(0001) surface of β-Si3N4 bearing 6.0 NH2 and 6.0 NH per square nanometer, gain peak (mostly the N-H stretch of hydrogen-bonded NH bonded to two Si; the higher in wavenumber of 2 such) in the infrared difference spectrum (after less before, reacting groups only, field normal to the surface, 20 cm-1 line width) of the step N-H* + SiMe3Cl → N-SiMe2Cl* + CH4, cell area 1.5 nm² | r2SCAN+rVV10 (remark: such values missed their lab check in r2SCAN+rVV10; the product may have lower forms) | harmonic vibrational wavenumber ν̃ 3319 1/cm